First-principles data

compound; system; method; remark; result
surface obtained by adding 8.4 Cl atoms per nm² to the bare (100) face of TiN; recoil ejection of Cl from the surface, PKA: outermost Cl with 1 Cl–Ti bond to the surface, direction: outward normal, cell: 0.71 nm², temperature: 0 K; r2SCAN; -; "initial length of the Cl–Ti bond to the surface 2.21 Å; atoms-in-molecules (AIM) charge on the kicked Cl before the impulse -0.49 e; average Bader charge on the bonded Ti neighbours prior to recoil 1.93 e"
freestanding (112)-oriented tetragonal HfO2 (P42/nmc) thin film with a thickness of 4 cation layers; indexing cell: 3.6 × 3.6 × 5.2 Å, adsorbates: none; r2SCAN+rVV10; not checked against measurements; total energy of the corresponding bulk phase relative to the bulk m-phase (P21/c) 127.8 meV per cation